A neutral Al vacancy (site 1 of 2) in GaAl3N4 (I-42m) (40-atom cell) was studied in optB86b-vdW, where its net spin moment of the cell equals 3 μB and its largest spin moment on one atom equals 0.423 μB.
Ba6Ga5O (R-3c, rhombohedral) was studied in r2SCAN+SOC (remark: doubtful: the average over energy may be far from the value at the Fermi level itself, and can even change the other way), where its density of states within about 0.4 eV of the Fermi level equals 0.454 states/eV per atom.
Within r²SCAN, the (1 0 0) Sr3Al2Sn2 surface (Immm, orthorhombic) (4.5 Å thick film) is found to have a work function of 2.86 eV.
Within HISS, the (11-20) LaNiGe surface (P63/mmc, hexagonal) (4.1 Å thick film) (remark: doubtful: it includes the strain energy of another functional's geometry) is found to have a surface energy of 1.36 J/m2.
V5Se2S2 (C2/m, monoclinic) was studied in PBEsol+DMFT, where its largest lasting moment of a d shell in the paramagnet equals 0.293 μB, its largest instantaneous moment of a d shell equals 1.900 μB and its mass enhancement of the quasiparticles equals 1.356.
Within MS-PBEl, CaGa4O7 (C2/c, monoclinic) (remark: doubtful: it includes the strain energy of another functional's geometry) is found to have an energy of formation of -2.06 eV/atom.
TiNbGe2Si2 (C2, monoclinic) was studied in GGA-PBEsol, where its computed band gap equals 0.00 eV.
MgPb3S3Se (Amm2, orthorhombic) was studied in r²SCAN, where its volume equals 25.3 Å³/atom.